- low-density a-InGaZnO₄ (ρ = 5.53 g/cm³), O atom (bonded to 2 Ga; 2.30 Å from the defect) at an O vacancy holding two H (charge +2; as one H on metal and a hydroxyl; the missing O was bonded to 2 In and 2 Zn; nearest metals In at 1.9 Å, In at 2.1 Å, Zn at 2.4 Å, Zn at 3.1 Å and Ga at 3.6 Å): r²SCAN (remark: not checked against measurements; a learned potential made the glass; without the cell's charged background, about 0.2 eV higher per unit of positive charge; with the core hole its sign may differ) ΔE_B(O 1s, initial state) with respect to the pristine-film O average -0.65 eV, initial-state O 1s core-level shift (CLS) from the same atom's binding energy in the pristine structure 0.29 eV